First-principles data

Task: estimate the r2SCAN result for Co on Ge's site at the Lomer edge dislocation in Ge (Fd-3m) (Burgers vector 1/2⟨110⟩, line along ⟨110⟩, glide plane (001), core structure: 5/7 ring, one defect per 16.1 Å of line) (remark: an electronic state is unsure; the crystal between the cell's cores is strongly sheared).
Answer: nearest-neighbor distance of Co in bulk, q = 0 2.31 Å, Löwdin atomic charge on Co in the bulk (q = 0) 0.65 e, Hirshfeld magnetic moment of Co in the bulk in charge state 0 1.55 Bohr magnetons and bulk defect relaxation volume (q = 0) -7.3 Å3